Sr3Sc2O5Se [P4/mmm] was studied in r²SCAN, where its avg. Bader charge (Sr) equals 1.57 e, its avg. Bader charge (Sc) equals 2.03 e, its avg. Bader charge (O) equals -1.45 e and its avg. Bader charge (Se) equals -1.50 e.
Within r²SCAN, Ag2ZrF8 [P-3m1] is found to have an avg. Bader charge (Ag) of 1.32 e, an avg. Bader charge (Zr) of 2.89 e and an avg. Bader charge (F) of -0.69 e.
AgPuP2O8 [P-1] was studied in r2SCAN+U, where its avg. Bader charge (Ag) equals 1.14 e, its avg. Bader charge (Pu) equals 2.67 e, its avg. Bader charge (P) equals 3.88 e and its avg. Bader charge (O) equals -1.45 e.
Within r²SCAN, Ba2Au5Sn3 [Ibam] is found to have an avg. Bader charge (Ba) of 1.36 e, an avg. Bader charge (Au) of -0.78 e and an avg. Bader charge (Sn) of 0.39 e.